First-principles data

When W on Al's site in α-Al2O3 (R-3c) (net spin 1 μB at charge -2 and 0 μB at charge -3) is calculated with HISS + one-dimensional multiphonon theory with HSE06 coupling (remark: one charge is never the lowest (negative U); one vibration describes it poorly; a lower state was found; depends on where the coupling is taken; such values missed their lab check badly, and real capture can be far faster), the direct multiphonon capture cross-section at 300 K (electron capture at charge -2) is 4.4e-20 cm². When a Cl dopant on an O site in copper(I) oxide (Cu₂O) (Pn3̄m) (M_tot = 0 μ_B at q = +1, M_tot = 1 μ_B at q = 0) is calculated with DD-r2SCAN + one-dimensional multiphonon theory with HSE06 coupling (remark: it has rearranged away from the named sites; one charge is never the lowest (negative U); one vibration describes it poorly; such values missed their lab check badly, and real capture can be far faster), the direct multiphonon capture cross-section at 300 K (hole capture at charge 0) is 5.1e-20 cm². We ran HISS + one-dimensional multiphonon theory with HSE06 coupling on the complex formed by a Ti dopant on a Si site and a C dopant on a Si site in beta-silicon nitride (net magnetization 0 μB (q = 0), 1 μB (q = -1), metastable geometry for q = -1) (remark: such values missed their lab check badly, and real capture can be far faster) and found that its direct multiphonon capture cross-section at 300 K (electron capture at charge 0) is 7.3e-22 cm². We ran DD-r2SCAN + one-dimensional multiphonon theory with HSE06 coupling on the complex formed by an O-site vacancy and a Zr dopant on a Ga site in β-gallium(III) oxide (CN(Ga site) = 6 O at 2.00 Å on average, CN(O site) = 3 Ga at 1.87 Å on average, total moment 1 μ_B in the +2 charge state and 0 μ_B in the +1 charge state, using the metastable structure of the +2 charge state) (remark: one charge is never the lowest (negative U); the pair isn't bound at some charges; the host also self-traps holes; the repulsion is overstated; such values missed their lab check badly, and real capture can be far faster) and found that its direct multiphonon capture cross-section at 300 K (hole capture at charge +1) is 2.4e-22 cm². We ran HISS + one-dimensional multiphonon theory with HSE06 coupling on the complex formed by a Ni interstitial defect and a substitutional In impurity in silicon (Si) (net magnetization 1 μB (q = 0), 0 μB (q = -1), metastable geometry for q = -1) (remark: other routes probably dominate; depends on where the coupling is taken; such values missed their lab check badly, and real capture can be far faster) and found that its direct multiphonon capture cross-section at 300 K (electron capture at charge 0) is 2.2e-18 cm². When a Rh dopant on an In site in bixbyite indium(III) oxide (Ia3̄) (6-coordinate In site, mean In–O bond length 2.18 Å, spin-only moments 1 μB (charge +1) and 0 μB (charge 0)) is calculated with HISS + one-dimensional multiphonon theory with HSE06 coupling (remark: other routes probably dominate; such values missed their lab check badly, and real capture can be far faster), the direct multiphonon capture cross-section at 300 K (electron capture at charge +1) is 4.2e-19 cm². When a Cu dopant on a Si site in 3C-silicon carbide (F4̄3m) (M_tot = 2 μ_B at q = +1, M_tot = 3 μ_B at q = 0) is calculated with r2SCAN + one-dimensional multiphonon theory with HSE06 coupling (remark: the spin is unsure; such values missed their lab check badly, and real capture can be far faster), the direct multiphonon capture cross-section at 300 K (hole capture at charge 0) is 3.5e-15 cm². When a N interstitial defect in monoclinic zirconium dioxide (P2₁/c) (M_tot = 1 μ_B at q = -2, M_tot = 0 μ_B at q = -3) is calculated with r2SCAN + one-dimensional multiphonon theory with HSE06 coupling (remark: one charge is never the lowest (negative U); the carrier changes its orbital on the way; the host also self-traps holes; from an extrapolated curve; other routes probably dominate; such values missed their lab check badly, and real capture can be far faster), the direct multiphonon capture cross-section at 300 K (hole capture at charge -3) is 3.5e-15 cm². When the complex formed by a Ga-site vacancy and a Ge dopant on a Ga site in gallium(III) nitride (GaN) (M_tot = 2 μ_B at q = 0, M_tot = 1 μ_B at q = -1) is calculated with HISS + one-dimensional multiphonon theory with HSE06 coupling (remark: from an extrapolated curve; other routes probably dominate; such values missed their lab check badly, and real capture can be far faster), the direct multiphonon capture cross-section at 300 K (hole capture at charge -1) is 1.1e-18 cm². We ran DD-r2SCAN + one-dimensional multiphonon theory with HSE06 coupling on the complex formed by a H interstitial defect and a C dopant on a Si site in zinc-blende Si₀.₅Ge₀.₅ (ordered compound, not a random alloy, M_tot(q = +1) = 0 μB, M_tot(q = 0) = 1 μB) (remark: the same atoms are lower as another defect; such values missed their lab check badly, and real capture can be far faster) and found that its direct multiphonon capture cross-section at 300 K (hole capture at charge 0) is 3.1e-15 cm². We ran HSE06 + one-dimensional multiphonon theory on the complex formed by a Zn-site vacancy and a Mg dopant on a Zn site in IGZO (InGaZnO₄) (P2/m) (ordered cation arrangement, net magnetization 1 μB (q = -1), 0 μB (q = -2)) (remark: one charge is never the lowest (negative U); the carrier changes its orbital on the way; from an extrapolated curve; near or past the s-wave limit, so it only shows fast capture; such values missed their lab check badly, and real capture can be far faster) and found that its direct multiphonon capture cross-section at 300 K (hole capture at charge -2) is 7.4e-13 cm², its direct multiphonon capture cross-section at 150 K (hole capture at charge -2) is 1.5e-12 cm², its direct multiphonon capture cross-section at 450 K (hole capture at charge -2) is 4.8e-13 cm², its direct multiphonon capture coefficient at 300 K (hole capture at charge -2) is 6e-06 cm³/s and its activation energy of the capture cross-section near 300 K (hole capture at charge -2) is -0.03 eV. When Sr on Al's site in wurtzite AlN (P63mc) (net spin 1 μB at charge 0 and 0 μB at charge -1) is calculated with DD-r2SCAN + one-dimensional multiphonon theory with HSE06 coupling (remark: from an extrapolated curve; depends on where the coupling is taken; such values missed their lab check badly, and real capture can be far faster), the direct multiphonon capture cross-section at 300 K (hole capture at charge -1) is 3.2e-16 cm². When a H interstitial defect in aluminum arsenide (AlAs) (M_tot = 1 μ_B at q = 0, M_tot = 0 μ_B at q = -1) is calculated with DD-r2SCAN + one-dimensional multiphonon theory with HSE06 coupling (remark: one charge is never the lowest (negative U); from an extrapolated curve; other routes probably dominate; such values missed their lab check badly, and real capture can be far faster), the direct multiphonon capture cross-section at 300 K (hole capture at charge -1) is 2.5e-17 cm². We ran HISS + one-dimensional multiphonon theory with HSE06 coupling on a H interstitial defect in wurtzite beryllia (net magnetization 0 μB (q = +1), 1 μB (q = 0), metastable geometry for q = 0) (remark: one charge is never the lowest (negative U); the carrier changes its orbital on the way; from an extrapolated curve; near or past the s-wave limit, so it only shows fast capture; such values missed their lab check badly, and real capture can be far faster) and found that its direct multiphonon capture cross-section at 300 K (electron capture at charge +1) is 8.3e-13 cm². When N on O's site next to N on O's site in monoclinic HfO2 (P21/c) (on the O site with 3 Hf neighbours at a mean 2.08 Å and the O site with 3 Hf neighbours at a mean 2.08 Å, net spin 1 μB at charge +3 and 2 μB at charge +2, in a metastable form at charge +3) is calculated with HISS + one-dimensional multiphonon theory with HSE06 coupling (remark: it has rearranged away from the named sites; the spin is unsure; the host also self-traps holes; the repulsion is overstated; such values missed their lab check badly, and real capture can be far faster), the direct multiphonon capture cross-section at 300 K (hole capture at charge +2) is 1.9e-21 cm². We ran DD-r2SCAN + one-dimensional multiphonon theory with HSE06 coupling on a H interstitial defect in zinc-blende ZnS (M_tot = 0 μ_B at q = +1, M_tot = 1 μ_B at q = 0) (remark: a lower electronic state was found; one charge is never the lowest (negative U); one vibration describes it poorly; from an extrapolated curve; other routes probably dominate; such values missed their lab check badly, and real capture can be far faster) and found that its direct multiphonon capture cross-section at 300 K (electron capture at charge +1) is 6e-16 cm². We ran r2SCAN + one-dimensional multiphonon theory with HSE06 coupling on a Co dopant on a Sn site in tetragonal rutile stannic oxide (net magnetization 3 μB (q = 0), 4 μB (q = -1), metastable geometry for q = 0) (remark: a lower electronic state was found; other routes probably dominate; such values missed their lab check badly, and real capture can be far faster) and found that its direct multiphonon capture cross-section at 300 K (electron capture at charge 0) is 2e-20 cm² and its direct multiphonon capture cross-section at 300 K (hole capture at charge -1) is 1.1e-17 cm². When the complex formed by a P dopant on a Si site and a P dopant on a Si site in quartz (silicon dioxide) (P3₂21) (net magnetization 1 μB (q = -1), 0 μB (q = -2), metastable geometry for q = -1) is calculated with r2SCAN + one-dimensional multiphonon theory with HSE06 coupling (remark: one charge is never the lowest (negative U); one vibration describes it poorly; the repulsion is overstated; such values missed their lab check badly, and real capture can be far faster), the direct multiphonon capture cross-section at 300 K (electron capture at charge -1) is 2.4e-18 cm².